Computed values

the Ca-Ni-Au-In compound Ca2NiAuIn4 (Amm2, orthorhombic) was studied in HSE06, where its energy of formation equals -0.5 eV per atom. Ga2AgPSe2 (I-4m2, tetragonal) was studied in PET-MAD-S 1.6 (machine-learned potential), where its energy of formation equals -0.5 eV per atom. RhPdZnGe (P4mm) was studied in LDA, where its energy of formation equals -0.4 eV per atom. barium strontium oxide (BaSr2O3) (Immm, orthorhombic) was studied in LDA, where its energy of formation equals -3.0 eV per atom. Sr2LaTaO6 (R-3) was studied in HSE06 (remark: doubtful: it includes the strain energy of another functional's geometry), where its energy of formation equals -3.2 eV per atom. Within r2SCAN+SOC, zirconium indium nitride (Zr2In2N) (R-3m, rhombohedral) is found to have an energy of formation of -1.0 eV per atom. the Y-Rh-Au-Ag compound YRhAuAg (Pmmm, orthorhombic) was studied in optB88-vdW, where its energy of formation equals -0.6 eV per atom. Measurements on MgH2 (P42/mnm) find a formation enthalpy of -0.26 eV/atom (298.15 K). Within SCAN, MgH2 (Pnma) (remark: doubtful: it includes the strain energy of another functional's geometry) is found to have an energy of formation of -0.2 eV per atom. In2B4N3P3 (C222) was studied in TM (remark: doubtful: it includes the strain energy of another functional's geometry), where its energy of formation equals 0.0 eV per atom. GaNb4GeC2 (P-6m2, hexagonal) was studied in PBEsol, where its energy of formation equals -0.6 eV per atom. indium gallium nitride (In2Ga3N5) (R3m, rhombohedral) was studied in PBEsol, where its energy of formation equals -0.3 eV per atom. Within PBEsol, CaCuB (P-6m2) is found to have an energy of formation of 0.2 eV per atom. Within r2SCAN, CsAsS2 (R-3m, rhombohedral) is found to have an energy of formation of -0.6 eV per atom. Within HSE06, lanthanum zirconium germanide (LaZrGe) (P4/nmm, tetragonal) is found to have an energy of formation of -0.7 eV per atom. Within PBEsol, Al4In2Sb3As3 (P3m1, trigonal) is found to have an energy of formation of -0.2 eV per atom. Pd2InAl (Fm-3m) was studied in RPA@r2SCAN, where its energy of formation equals -0.7 eV per atom. the Ti-Ru-Cu compound Ti3Ru4Cu (R-3m, rhombohedral) was studied in PET-MAD-S 1.6 (machine-learned potential), where its energy of formation equals -0.6 eV per atom. HfTeH2 (I4mm, tetragonal) was studied in RPA@r2SCAN, where its energy of formation equals -0.5 eV per atom. Within PBEsol+D3(BJ), barium thallium telluride (BaTl2Te4) (P4/nbm, tetragonal) (remark: doubtful: it includes the strain energy of another functional's geometry) is found to have an energy of formation of -0.5 eV per atom. Within PET-OMAD-S (machine-learned potential), mercury zinc tin phosphide (HgZnSn2P4) (I-4, tetragonal) is found to have an energy of formation of -0.1 eV per atom. Within PBEsol, Sr2GaTaO6 (C2/m) is found to have an energy of formation of -2.9 eV per atom. Within BLYP, AgCu (I41/amd) is found to have an energy of formation of 0.1 eV per atom. Within r2SCAN, Pb4S3Te (Cmmm) is found to have an energy of formation of -0.6 eV per atom. Within PET-OMat-S (machine-learned potential), the Sr-Ag compound Sr2Ag (I4/mcm, tetragonal) is found to have an energy of formation of -0.2 eV per atom.